Calculated properties

Q: What does PBE+D3(BJ) give for the (001) facet of monteponite (cadmium oxide) (21.2-Å-thick slab) (remark: doubtful)?
A: The vacuum work function is 4.87 eV.

Q: What does HSE06@PBE give for the (010) ordered Ge0.5Si0.5O2 surface (Cmmm, #65) (12.3-Å-thick slab)?
A: The calculated direct band gap is 4.101 eV.

Q: What does r²SCAN+D3(BJ) give for Bi2Sb2Se3Te3 (C2/m)?
A: The E_form is -0.27 eV atom⁻¹.

Task: estimate the optB88-vdW result for the (100) LiC surface (Immm, #71) (9.1-Å-thick slab).
Answer: ionization energy 6.08 eV

Task: estimate the PET-MAD-S 1.6 (machine-learned potential) result for Hf2ZrSnSe8 (P1) (remark: doubtful: the cell and its end members may not have kept one structure).
Answer: formation energy referenced to the Pc phases of HfZrSe4 and HfSnSe4 5.779 meV per atom

Task: estimate the AM05 result for the (10-10) B8 magnesium telluride surface (18.3-Å-thick slab).
Answer: E_vac − E_CBM 4.40 eV

Task: estimate the DFT-PBE result for the (110) chalcopyrite copper gallium sulfide surface (7.6-Å-thick slab).
Answer: mean nearest-neighbour (NN) spacing 2.266 Å, film thickness measured between the outermost atomic centers 6.365 Å and shortest interatomic contact 2.218 Å

Task: estimate the HSE06@PBE result for a neutral selenium vacancy (V_Se) (site 1 of 3) in InGa3Se3S (P3m1, #156) (32-atom supercell).
Answer: calculated largest energy gap near the Fermi level 1.113 eV and calculated HOMO-LUMO energy gap ΔEHL 1.113 eV

Task: estimate the DFT (LDA) result for In3PAs2 (C2, #5).
Answer: Voigt–Reuss–Hill shear modulus 29.94 GPa, isotropic Young's modulus in the Voigt–Reuss–Hill (VRH) scheme 77.74 GPa, ν_VRH 0.298, calculated Vickers hardness (empirical relation) 4.521 GPa, polycrystalline longitudinal sound velocity 4.342 km s⁻¹ and transverse elastic wave velocity in the polycrystal 2.328 km s⁻¹

Q: What does PET-OMAD-S (machine-learned potential) give for a nitrogen-on-carbon substitution (N_C) in Si2CGe (P6_3mc, #186) (site fraction 1/8) (remark: doubtful: the cell isn't fully relaxed)?
A: The substitution energy is -0.06 eV.

When GaPO4 (trigonal, P3121) is measured, the formation enthalpy is -1413 kJ/mol.
Q: What does DFT-PBEsol give for gallium phosphate (C222_1, #20)?
A: The E_form is -2.17 eV atom⁻¹.

Q: What does DFT-PBE give for a neutral sulfur vacancy (V_S) (4-fold site) in nonacobalt octasulfide (I4/mmm, #139) (S-rich limit, 34-atom supercell) (remark: doubtful)?
A: The E_f is 3.93 eV.